Calculated properties

Q: What does r2SCAN give for VMnOs2 [Fm-3m, no. 225]?
A: The computed band gap is 0.00 eV.

Task: estimate the r2SCAN+rVV10 result for Cs2AgCl4 [I4/mmm].
Answer: ρ 3.90 g cm⁻³, decomposition energy (negative if stable) 23 meV per atom, cohesive energy per atom 3.08 eV atom⁻¹ and electronic density of states at the Fermi level N(EF) 0.40 per eV per atom